First-principles data

formula, symmetry, case, functional, remark, result
the gas-phase reaction [BFCl2]2 → 2 BFCl2, -, -, CCSD(T)//PBE0-D3(BJ), not checked against measurements; the dimer is a loose pair, dissociation enthalpy at 298 K 5.7 kJ/mol
"indium zinc oxide (amorphous, 1 In per 1 Zn)", -, "O atom (of a hydroxyl; neighbours In at 2.15 Å (which has 6 O), In at 2.24 Å (5 O), In at 2.36 Å (6 O); H at 1.065 Å; 1.06 Å from the defect) at interstitial H (charge +1; as a hydroxyl; nearest metals In at 2.6 Å, In at 2.6 Å, In at 2.7 Å, In at 2.8 Å and In at 2.8 Å), broadening of 1 eV, energy axis shifted so the ZnO peak matches experiment", LAK with a full core hole on r²SCAN geometries, such values missed their lab check; a learned potential made the glass; includes a lasting rearrangement of the glass, O K-edge XANES onset energy at σ = 0.25 Mb 532.48 eV; absorption-weighted mean photon energy ⟨E⟩ at the O K edge from 528 to 548 eV 539.44 eV; location of the 1st of 2 maxima in the O K-edge absorption cross-section 533.8 eV; O K-edge NEXAFS peak energy (2nd peak out of 2) 540.7 eV
gas-phase silylation reaction HfF4 + SiH4 → Hf(SiH3)F3 + HF, -, -, transition-state theory with Eckart tunneling on ωB97M-V//ωB97X-D3(BJ), not checked against measurements, log10 of the high-pressure-limit rate constant (cm³ molecule⁻¹ s⁻¹) at 100 °C -40.7; log10 of the high-pressure-limit rate constant (cm³ molecule⁻¹ s⁻¹) at 200 °C -34.6; log10 of the high-pressure-limit rate constant (cm³ molecule⁻¹ s⁻¹) at 300 °C -30.6; log10 of the high-pressure-limit rate constant (cm³ molecule⁻¹ s⁻¹) at 400 °C -27.7
Ga dangling bond (backed by three N) with added Cl near the interface of Al2SiO5 on GaN(0001), -, "interface 1 (Al2SiO5 on Ga-polar GaN(0001)), 0.8 Å into the GaN", r²SCAN, one site in one model; one charge is only metastable; a lower structure may be missing; the passivant also bonds to other atoms; includes a wider rearrangement of the stack; the same calculation in HSE06 missed its lab check, (+2/0) charge transition level above the VBM of GaN -0.05 eV; (+1/0) charge transition level above the VBM of GaN -0.38 eV
amorphous InGaZnO4 with a low mass density of 5.53 g cm⁻³, -, "O atom (bonded to 2 In, 1 Ga and 1 Zn; 2.43 Å from the defect) at interstitial H (charge -1; as H on metal; nearest metals Zn at 1.8 Å, In at 1.9 Å, Zn at 2.5 Å, Ga at 2.8 Å and In at 3.1 Å)", r²SCAN, "not checked against measurements; a learned potential made the glass; usually not the lowest form at this charge; without the cell's charged background, about 0.2 eV higher per unit of positive charge; with the core hole its sign may differ", initial-state O 1s core-level binding energy shift relative to the O average in the defect-free film 0.01 eV; initial-state O 1s core-level binding energy shift relative to the same atom in the defect-free structure -0.49 eV
otherwise H-covered Si(001)-2×1 with rebonded SB steps, -, "reaction SiH2Cl2(g) → SiH2Cl* + Cl* (dissociative adsorption) at two neighbouring rebonded atoms at a step's foot (bare Ge and bare Ge), 4.73 nm² cell", RPBE//r²SCAN+rVV10, not checked against measurements, adsorption energy of the reactant before it reacts (negative values mean binding) 0.00 eV; reaction energy relative to the separated reactants -1.19 eV
gaseous Ge(O)Me, -, name: methyloxogermanium, ωB97X-D3(BJ), -, vibrational zero-point energy 1.035 eV; lowest harmonic vibrational frequency 77 1/cm; highest ν_harm 3200 1/cm
TaSi2, "P6_222, no. 180", "lithium diffusion via vacancies, occupying the Si lattice site, associated with a missing Si atom", RPBE on r²SCAN geometries, "the same calculation in r2SCAN missed its lab check; a lower, disordered structure isn't counted", activation energy for diffusion with a frozen-in vacancy concentration 0.76 eV
SiH3N(CH3)2* → N(CH3)2* + SiH3* on Si-terminated IrSi(011) (lattice parameters b < a < c), -, -, RPBE//rev-vdW-DF2, "a pose with a barely broken bond is lower; it probably has a faster way to split; only an estimate, as no saddle converged", barrier height from the adsorbed reactant to the transition state 0.20 eV
α-Al2O3, R-3c, "As on O's site, charge 0, spin 1/2, about C2 symmetry, nucleus: O with 4 Al at 1.85 to 1.95 Å, 2.96 Å from the atom with the most spin, mean of 2 alike", PBEsol on HSE06 geometries, -, "isotropic hyperfine parameter a for ¹⁷O -7.75 MHz; oxygen-17 anisotropic hyperfine constant b, defined by A∥ = a + 2b -2.47 MHz; CQ(¹⁷O) -2.46 MHz; integrated spin magnetization in the atom's Voronoi volume 0.018 electrons"
NH3* + I* -> NH2* + HI* step on the Si-terminated tetragonal MoSi2(112) slab, -, -, harmonic transition-state theory on r²SCAN+rVV10//rev-vdW-DF2, the same calculation in rev-vdW-DF2 missed its lab check on barriers; a lower minimum lies just before the saddle, log10 of the forward reaction rate per site in s⁻¹ at unit coverages and 200 °C 0.6; log10 of the forward reaction rate per site in s⁻¹ at unit coverages and 300 °C 2.8; log10 of the forward reaction rate per site in s⁻¹ at unit coverages and 400 °C 4.4
α-quartz SiO2, "P3_221, no. 154", "complex of a germanium-on-silicon substitution and a nitrogen-on-oxygen substitution, charge +1, spin 1, about C1 symmetry, nucleus: O with 2 Si at 1.58 to 1.64 Å, 2.67 Å from the atom with the most spin", r²SCAN on HSE06 geometries, -, CQ(¹⁷O) -4.97 MHz; integrated spin magnetization in the atom's Voronoi volume 0.036 electrons
"Cu(111) slab, initially bare, with Cl surface coverage of 6.1 atoms per square nanometre", -, "removal of one surface atom as CuCl2(g), simulation cell with a 0.66 nm² cross-section parallel to the surface", rev-vdW-DF2//r²SCAN+rVV10, not checked against measurements; an upper bound, "lowest removal energy found among the sites, with any ligands supplied by the surface 4.35 eV"
Nb, "Im-3m, no. 229", "free-standing (110) slab, 1.88 nm thick,, d = 8 ML, current parallel to [001], T = 300 K", r²SCAN, not checked against measurements, ballistic Landauer conductance per unit width at μ − EF = -0.2 eV 44.1 G₀/nm; ballistic Landauer conductance per unit width at μ − EF = -0.1 eV 40.9 G₀/nm; ballistic Landauer conductance per unit width at μ − EF = +0.1 eV 39.2 G₀/nm; ballistic Landauer conductance per unit width at μ − EF = +0.2 eV 36.7 G₀/nm
gas-phase negative ion formation via e⁻ + NiFCl → NiCl + F⁻, -, -, CCSD(T)//ωB97X-D3(BJ), not checked against measurements, thermochemical threshold at 0 K 1.54 eV
amorphous In-Ga-Zn oxide (In:Ga:Zn = 1:3:6), -, "O atom (neighbours Ga at 1.91 Å (which has 4 O), Zn at 1.93 Å (4 O), Zn at 2.01 Å (4 O), Zn at 2.11 Å (4 O)), defect-free, quenched sample 4, 1 eV broadening, energy scale calibrated to ZnO's measured peak", r²SCAN with a full core hole, not checked against measurements; a learned potential made the glass, maximum cross-section σ_max of the 1st of 2 O K-edge absorption peaks 1.19 Mb; cross section at the 2nd of 2 maxima in the O K-edge NEXAFS 0.90 Mb